Simulation summary

1. parallel bilayer of PtS2 on H-MoTe2 midway between AbA BcA and AbA CaB stacking, site order bottom to top, uppercase = anion, coherently strained layers: LDA (remark: not checked against measurements) energy relative to AbA BcA stacking 49.61 meV per unit cell, interlayer spacing between the facing atomic planes 3.119 Å, electrostatic potential step (vacuum above minus below) -332.6 mV